DFT results

According to DFT-PBE, an isolated sheet of SbTaSe4 has a mean nearest-neighbour distance of 2.635 angstrom, a thickness excluding van der Waals radii of 3.135 angstrom, a cell parameter a of 3.742 angstrom, a b lattice parameter of 6.845 angstrom and an avg. NN distance at the Ta site (6 neighbors) of 2.617 angstrom.
According to r2SCAN+D3(BJ), In2Al2N3Sb (P3m1) (-3% (0001) biaxial strain, out-of-plane dimension fixed) has a mean nearest-neighbour distance of 2.047 angstrom, a shortest In nearest-neighbour distance of 2.045 angstrom and a distance from In to its farthest first-shell neighbor of 2.219 angstrom.
At the DFT-PBE level, the gold silver indium antimonide AuAg8In2Sb (Amm2) (+1.6% (001) biaxial strain, out-of-plane dimension fixed) shows a mean nearest-neighbour distance of 2.930 angstrom, a shortest Sb nearest-neighbour distance of 2.927 angstrom and a distance from Sb to its farthest first-shell neighbor of 3.312 angstrom.
According to DFT-r2SCAN, Ag3Sn4 intermetallic (I4/mmm) (with the lattice vectors of Ag3In4) has a mean nearest-neighbour distance of 2.993 angstrom and a mean distance between the Sn site and its first-shell neighbors of 3.283 angstrom.
According to DFT-PBEsol, anatase (titanium(IV) oxide) (+3% shear deformation between [110] and [001]) has a mean nearest-neighbour distance of 1.928 angstrom, a shortest O nearest-neighbour distance of 1.928 angstrom and a distance from O to its farthest first-shell neighbor of 1.985 angstrom.
According to DFT-PBEsol, a sheet of Sn4S3Se (+0.75% biaxial strain in its plane) has a mean nearest-neighbour distance of 2.622 angstrom, a thickness excluding van der Waals radii of 8.286 angstrom, a shortest Sn nearest-neighbour distance of 2.578 angstrom and a distance from Sn to its farthest first-shell neighbor of 3.084 angstrom.
According to DFT-PBE, Al4P3As (Cm) (with the lattice vectors of Ga4P3As) has a mean nearest-neighbour distance of 2.395 angstrom and an avg. NN distance at the Al site (4 neighbors) of 2.410 angstrom.
According to DFT-PBEsol, CrRu2Al intermetallic (Fm-3m) (with the lattice vectors of CrFe2Al) has a mean nearest-neighbour distance of 2.423 angstrom and an avg. NN distance at the Ru site (8 neighbors) of 2.423 angstrom.
At the DFT-PBE level, Ag2Pb3 intermetallic (P-3m1) (with the lattice vectors of Ag2Sn3) shows a mean nearest-neighbour distance of 2.939 angstrom and a mean distance between the Pb site and its first-shell neighbors of 3.222 angstrom.
At the DFT-PBEsol level, the indium gallium phosphide InGaP2 (P3m1) (+1.6% (0001) biaxial strain, out-of-plane dimension fixed) shows a mean nearest-neighbour distance of 2.427 angstrom, a shortest Ga nearest-neighbour distance of 2.371 angstrom and a distance from Ga to its farthest first-shell neighbor of 2.449 angstrom.
At the DFT-PBE level, the scandium indium nitride Sc6InN7 (Immm) (-4.5% axial strain along [010] at fixed cross-section) shows a mean nearest-neighbour distance of 2.171 angstrom, a shortest In nearest-neighbour distance of 2.171 angstrom and a distance from In to its farthest first-shell neighbor of 2.354 angstrom.
At the DFT-PBEsol level, TiC (P63mc) (on the lattice of SnC) shows a mean nearest-neighbour distance of 2.153 angstrom and an avg. NN distance at the Ti site (4 neighbors) of 2.179 angstrom.
At the DFT-PBEsol level, calcite-type vanadium(III) borate (+2.4% (0001) biaxial strain, out-of-plane dimension fixed) shows a mean nearest-neighbour distance of 1.527 angstrom, a shortest O nearest-neighbour distance of 1.396 angstrom and a distance from O to its farthest first-shell neighbor of 1.396 angstrom.
According to DFT-PBE, Ga4P3As (Amm2) (on the lattice of Ga4P3Sb) has a mean nearest-neighbour distance of 2.448 angstrom and an avg. NN distance at the As site (4 neighbors) of 2.503 angstrom.
According to rev-vdW-DF2, the tungsten molybdenum telluride WMo3Te8 (Pmm2) (+2% (010) biaxial strain, out-of-plane dimension fixed) has a mean nearest-neighbour distance of 2.749 angstrom, a shortest Te nearest-neighbour distance of 2.748 angstrom and a distance from Te to its farthest first-shell neighbor of 2.752 angstrom.
According to DFT-PBEsol, the tungsten molybdenum oxide W3MoO12 (I4mm) (+1% (001) biaxial strain, out-of-plane dimension fixed) has a mean nearest-neighbour distance of 1.836 angstrom, a shortest W nearest-neighbour distance of 1.756 angstrom and a distance from W to its farthest first-shell neighbor of 1.919 angstrom.